First-principles data

Calculations on the (100) surface of MgCd4S3Te2 [I-4m2] (4.3 Å film) with DFT-HSE06 yield a surface energy σ of 0.27 J m⁻².
Calculations on the (10-11) face of Cu3Ge (copper germanide) [P63/mmc, No. 194] (thickness t = 12.2 Å) with HSE12s (remark: doubtful: it includes the strain energy of another functional's geometry) yield a surface energy σ of 1.23 J m⁻².
Calculations on the (100) Zn3Pd surface [I4/mmm, No. 139] (thickness t = 5.5 Å) with DFT-HSE06 (remark: doubtful: it includes the strain energy of another functional's geometry) yield a surface energy σ of 1.30 J m⁻².
Calculations on the (001) surface of marcasite-type NiSe2 [Pnnm] (3.6 Å film) with DFT-r2SCAN yield a surface energy σ of 0.35 J m⁻².
With BEEF-vdW, we obtain for the (010) surface of Fe2Rh2Pt5 [Fmmm] (11.4 Å film) (remark: doubtful: it includes the strain energy of another functional's geometry) a surface energy σ of 1.80 J m⁻².
Calculations on the (110) MoV surface [Pm-3m, No. 221] (thickness t = 6.4 Å) with DFT-PBEsol yield a surface energy σ of 3.09 J m⁻².
Calculations on the (110) surface of Mg5Pd4Sn [P4/mmm] (6.6 Å film) with DFT-HSE06 (remark: doubtful: it includes the strain energy of another functional's geometry) yield a surface energy σ of 1.02 J m⁻².
With DFT-PBEsol, we obtain for the (001) WTa2O6 surface [P42/mnm, No. 136] (thickness t = 4.2 Å) a surface energy σ of 2.00 J m⁻².
Calculations on the (100) surface of SrMgSn [Pnma] (16.2 Å film) with r2SCAN+rVV10 (remark: doubtful: it includes the strain energy of another functional's geometry) yield a surface energy σ of 1.13 J m⁻².
Calculations on the (10-10) Co3Zr2Hf surface [P-3m1, No. 164] (thickness t = 3.8 Å) with DFT-r2SCAN (remark: doubtful) yield a surface energy σ of 2.30 J m⁻².
Calculations on the (100) ordered LaP0.8Sb0.2 surface [C2/m, No. 12] (thickness t = 18.6 Å) with DFT-HSE06 (remark: doubtful: it includes the strain energy of another functional's geometry) yield a surface energy σ of 1.40 J m⁻².
Calculations on the (101) surface of Ba4AgIn [P4/mmm] (15.9 Å film) with r2SCAN+SOC (remark: doubtful: it includes the strain energy of another functional's geometry) yield a surface energy σ of 0.49 J m⁻².